Simulation summary

Task: estimate the TM result for CaO2 [Pna21] (remark: doubtful: it includes the strain energy of another functional's geometry).
Answer: E_f -2.11 eV atom⁻¹
Experiment gives CaO2 (I4/mmm) a formation enthalpy of -157.4 kcal/mol.

Task: estimate the r2SCAN result for tetragonal MgHfSb [P4/nmm].
Answer: density of states within about 0.2 eV of the Fermi energy 0.284 states/eV per atom

Q: What does HSE06 give for the (100) surface of LaIrPtSi2 [P4/nmm] (4.2 Å film) (remark: doubtful: it includes the strain energy of another functional's geometry)?
A: The surface energy per unit area is 1.70 J/m².

Task: estimate the r2SCAN result for orthorhombic TaV4Ga3 [Immm].
Answer: density of states within about 0.2 eV of the Fermi energy 0.593 states/eV per atom

Task: estimate the PBEsol result for tetragonal WCo3 [I4/mmm].
Answer: density of states within about 0.2 eV of the Fermi energy 1.012 states/eV per atom, degree of spin polarisation around EF 3.91 % and max. atomic spin moment ms 0.176 μB

Task: estimate the PBEsol result for the point defect Ni_Si (10-fold site) in orthorhombic RuIr3Si2 [Pmc2_1] (25% Ni).
Answer: density of states within about 0.4 eV of the Fermi energy 0.802 states/eV per atom

Task: estimate the HSE06 result for the (100) surface of tetragonal BeCN2 [I-4m2] (11.8 Å film).
Answer: surface energy per unit area 0.41 J/m²

Q: What does r2SCAN give for the (010) surface of orthorhombic ordered In0.5Al0.5N [Pna2_1] (13.3 Å film)?
A: The valence band maximum below the vacuum level is 5.69 eV.

Task: estimate the BEEF-vdW result for the (10-10) surface of hexagonal LuIrSn [P-62m] (12.9 Å film).
Answer: calculated band gap 0.00 eV

Task: estimate the r2SCAN result for the point defect Cu_Ag^0 (next to 2 Ag, 6 Cu and 4 Sn) in monoclinic Ag2Cu3NiSn2 [Pm] (32-atom cell, from the pure elements).
Answer: ΔEf -0.23 eV

Task: estimate the PET-OMat-S (machine-learned potential) result for orthorhombic Mg2Y3Au3In [Amm2].
Answer: bulk modulus K 71 GPa

Q: What does HSE06 give for the (010) surface of monoclinic Hf2Ti3Ge4 [P2_1/c] (10.3 Å film)?
A: The workfunction is 3.36 eV.

Q: What does PET-OMat-S (machine-learned potential) give for the point defect Va_Pt^0 (site 3 of 3) in orthorhombic VPt5Ni6 [Immm] (36-atom cell, from the pure elements)?
A: The ΔEf is 2.05 eV.

Task: estimate the r2SCAN result for the (110) surface of tetragonal Ta3W2Ru [P4/mmm] (9.0 Å film).
Answer: workfunction 4.71 eV

Q: What does r2SCAN+D3(BJ) give for a two-dimensional (2D) nanosheet of orthorhombic WVS4 [Pmma] (2 layers)?
A: The workfunction is 6.00 eV.

Q: What does r2SCAN-L give for the point defect Mn_W in wolframite-type MgWO4 (1 in 4) (remark: doubtful: it includes the strain energy of another functional's geometry)?
A: The energy of substitution is 4.89 eV.

Task: estimate the rVV10 result for Os substituting for Fe in TiFeO4 [I-4m2] (1 in 5) (remark: doubtful).
Answer: density of states within about 0.4 eV of the Fermi energy 0.442 states/eV per atom, degree of spin polarisation around EF -56.90 %, net magnetic moment of the simulation cell (spin only) 11.91 μB and max. atomic spin moment ms 2.786 μB

Task: estimate the LDA result for the point defect P_In^0 (site 4 of 6) in trigonal In3PSb2 [P3m1] (36-atom cell, from the pure elements) (remark: doubtful: it includes the strain energy of another functional's geometry).
Answer: ΔEf 2.21 eV

Q: What does SG4 give for the point defect Va_C^0 (next to 6 Hf) in rhombohedral Hf4MoC3N2 [R-3m] (30-atom cell)?
A: The density of states within about 0.4 eV of the Fermi energy is 0.308 states/eV per atom.

Q: What does HSE06 give for the point defect Na_Sr in orthorhombic SrSc2TiO6 [Pmn2_1] (1 in 4)?
A: The calculated largest energy gap near the Fermi level is 3.068 eV, the calculated energy separation between the highest filled and lowest empty states is 1.817 eV, the net magnetic moment of the simulation cell (spin only) is 1 μB and the max. atomic spin moment ms is 0.731 μB.

Q: What does SevenNet-l3i5 (machine-learned potential) give for the (11-20) surface of rhombohedral Fe3Co3Ni [R3m] (3.7 Å film)?
A: The surface energy per unit area is 2.07 J/m².

Q: What does vdW-DF3-opt2 give for the (101) surface of tetragonal LaSc5Zn4 [P4/mmm] (9.8 Å film) (remark: doubtful: it includes the strain energy of another functional's geometry)?
A: The surface energy per unit area is 1.49 J/m².

Task: estimate the r2SCAN result for cubic ordered ZrCuAl0.25Ga0.75 [P-43m].
Answer: atomic volume 17.7 Å³ per atom

Q: What does HSE06 give for the (100) surface of tetragonal La2Zn2In [P4/mbm] (7.2 Å film) (remark: doubtful: it includes the strain energy of another functional's geometry)?
A: The surface energy per unit area is 0.90 J/m².

Task: estimate the r2SCAN+SOC result for the (100) surface of AuTlS2 [P4/mbm] (7.4 Å film).
Answer: valence band maximum below the vacuum level 5.48 eV

Q: What does r2SCAN+SOC give for the point defect Au_P in orthorhombic Ag3PS4 [Pmn2_1] (1 in 4)?
A: The energy of substitution is 3.34 eV.

Task: estimate the PET-OMat-S (machine-learned potential) result for rhombohedral Sr3CaMgIn3 [R3m].
Answer: G_VRH 13.01 GPa, Hill-averaged Young's modulus 33.68 GPa, ω_max(Γ) of the simulation cell 162.1 cm⁻¹, Sr4MgIn3–Ca4MgIn3 mixing energy (R-3m endmembers as reference) 8.385 meV atom⁻¹, Poisson's ratio (Hill) 0.294 and speed of sound (longitudinal, polycrystalline) 3.256 km s⁻¹

Q: What does r2SCAN give for HfGeSiN4 [Cm]?
A: The calculated largest energy gap near the Fermi level is 2.357 eV and the calculated energy separation between the highest filled and lowest empty states is 2.357 eV.

Task: estimate the r2SCAN result for orthorhombic BaZn2AlGa4 [Immm] (remark: doubtful: the cell and its end members may not have kept one structure).
Answer: BaZn2Al5–BaZn2Ga5 mixing energy (Immm endmembers as reference) -4.970 meV atom⁻¹

Task: estimate the HSE12s+SOC result for the (110) surface of tetragonal YScRuAg [P4mm] (4.7 Å film) (remark: doubtful: it includes the strain energy of another functional's geometry).
Answer: surface energy per unit area 1.33 J/m²

Task: estimate the SCAN+rVV10 result for the point defect Fe_Zn in wurtzite ZnTe (25% Fe) (remark: doubtful: the moment doesn't fit the electron count, so bands are partly filled on this k-mesh).
Answer: calculated energy separation between the highest filled and lowest empty states 0.000 eV

Q: What does r2SCAN+rVV10 give for the (11-20) surface of hexagonal ZrNbAlC [P-6m2] (4.8 Å film)?
A: The surface energy per unit area is 2.51 J/m².